## FeAgCuO4 (space group Imma), neutral Ag vacancy, 28-atom cell
PBEsol results
D(E) averaged from about 0.4 eV below to about 0.4 eV above EF: 0.482 states/eV per atom
spin polarization P close to the Fermi level: -34.72 %
total spin magnetic moment of the cell: 8.982 μB
maximum spin magnetic moment on a single atom: 1.894 μB

## cubic Ba2NiBiO6 (space group Fm-3m, No. 225), Mn substituting for Ni (Mn_Ni), substituted fraction x = 1/4
HSE06 results
D(E) averaged from about 0.4 eV below to about 0.4 eV above EF: 0.065 states/eV per atom
spin polarization P close to the Fermi level: 95.80 %
total spin magnetic moment of the cell: 7 μB
maximum spin magnetic moment on a single atom: 2.922 μB

## orthorhombic Mo3VS4Te4 (space group Imm2, No. 44), neutral Mo vacancy defect (Va_Mo) (4-fold site), 24 atoms per supercell
mTASK results
D(E) averaged from about 0.4 eV below to about 0.4 eV above EF: 0.231 states/eV per atom

## orthorhombic Fe5Co5PtNi (space group Imm2, No. 44), neutral Ni-on-Co antisite defect (Ni_Co) (site 3 of 5), 24 atoms per supercell
r2SCAN results
D(E) averaged from about 0.4 eV below to about 0.4 eV above EF: 0.571 states/eV per atom
spin polarization P close to the Fermi level: -55.63 %
total spin magnetic moment of the cell: 49.51 μB
maximum spin magnetic moment on a single atom: 3.240 μB

## orthorhombic NiAu4Cu3 (space group Pmmm, No. 47), neutral Cu-on-Ni antisite defect (Cu_Ni), 32 atoms per supercell
LDA results
D(E) averaged from about 0.4 eV below to about 0.4 eV above EF: 0.428 states/eV per atom

## hexagonal NbNiB (space group P-62m, No. 189), Hf substituting for Nb (Hf_Nb), substituted fraction x = 1/9
HSE06 results
remark: doubtful: the average over energy may be far from the value at the Fermi level itself, and can even change the other way
D(E) averaged from about 0.4 eV below to about 0.4 eV above EF: 0.366 states/eV per atom

## rhombohedral Sc4Rh2CuZn (space group R-3m, No. 166)
r2SCAN results
D(E) averaged from about 0.4 eV below to about 0.4 eV above EF: 0.597 states/eV per atom

## hexagonal EuCuSb (space group P63/mmc, No. 194), neutral Sb interstitial (Sb_i), 24 atoms per supercell
HSE12 results
remark: doubtful
D(E) averaged from about 0.4 eV below to about 0.4 eV above EF: 0.214 states/eV per atom